Calculated properties

Calculations on Y<sub>3</sub>AgO in P4/mbm, tetragonal with PBEsol yield a formation energy from the elements of -1.3 eV/atom.